DFT results

When ordered InTe0.75S0.25 in Fmm2 is calculated with r²SCAN-L, the average volume per atom is 31.8 A^3/atom.
When the (010) surface of Ge5Si3C2 in Imm2 (3.6 Å film) is calculated with DFT-LDA (remark: doubtful: it includes the strain energy of another functional's geometry), the specific surface energy is 0.88 J/m².